Computed values

rVV10 predicts that NbCo2 (space group P63/mmc) (-0.8% biaxial strain in the (0001) plane) has a density of states within about 0.4 eV of the Fermi energy of 1.497 states/eV per atom and a maximum site-projected spin moment of 0.000 μB.
PBEsol gives Ta2C (space group Pnma) a density of states within about 0.4 eV of the Fermi energy of 0.263 states/eV per atom.
vdW-DF-cx predicts that CrGaAl2 (space group I4/mmm) has a density of states within about 0.4 eV of the Fermi energy of 0.359 states/eV per atom and a maximum site-projected spin moment of 1.582 μB.
PBEsol predicts that V2HfN3 (space group P2_1/m) has a density of states within about 0.4 eV of the Fermi energy of 0.495 states/eV per atom, a Hill-averaged shear modulus G_H of 138.9 GPa, an E_Hill of 358.2 GPa, a Poisson's ratio (Hill) of 0.290, a polycrystalline longitudinal sound velocity of 7.093 km s⁻¹ and a transverse acoustic velocity v_T in polycrystalline form of 3.858 km s⁻¹.